Calculated properties

Formula	Space group	Theory	Refractive index	Birefringence	experiment
IO2F	C2	r2SCAN, of the electrons alone, at long wavelengths	1.883	0.335	-
TiFeS	F-43m	HSE06, of the electrons alone, at long wavelengths	4.101	0.000	-
BaS2C2N2	C2/c	r2SCAN, of the electrons alone, at long wavelengths	1.772	0.292	-
TlLiO2	R-3m	r2SCAN, of the electrons alone	2.243	0.292	-
ordered Ba0.5Sr0.5TiO3	Cm	HSE06, of the electrons alone, at long wavelengths	2.198	0.072	Ba0.5Sr0.5TiO3 (alloy, Pm-3m): refractive index = 2.37 (film, at 600 nm, 298 K)
Ca2SbO6H3	Pmn2_1	r2SCAN, of the electrons alone, at long wavelengths	1.772	0.035	-
CaNH	Pnma	r2SCAN, of the electrons alone, at long wavelengths	2.084	0.097	-
Zr2MgCaN4	R3m	r2SCAN, of the electrons alone, at long wavelengths	2.748	0.400	-